First-principles data

In experiments on Mg0.5Zn0.5O (alloy), the band gap is 4.5 eV (film).
Q: What does GW (G₀W₀@PBE) give for MgZnO2 (P4/mmm)?
A: The computed band gap is 3.16 eV.

As measured, unstrained BeSe (sphalerite, F-43m) has a density of 4.315 g/cm³.
Task: estimate the GGA-PBEsol result for zinc-blende beryllium selenide (#216) (+2.4% uniaxial strain along [110]).
Answer: density 4.274 g/cm³, mean distance to the nearest neighbour 2.221 Å, shortest distance from Se to its first shell of neighbours 2.221 Å, longest distance from Se to its first shell of neighbours 2.241 Å and mean transverse strain -0.518 %

Task: estimate the GGA-PBEsol result for cubic Sr2Si (Fm-3m) (remark: without LO-TO splitting).
Answer: highest zone-center phonon frequency 180 cm⁻¹

Q: What does PET-OMAD-S+D3(BJ) (machine-learned potential) give for orthorhombic BAl2P3 (#44)?
A: The mean lattice thermal conductivity at 300 K is 67.05 W/(m K) and the mean lattice thermal conductivity at 300 K with a single isotope of each element is 67.44 W/(m K).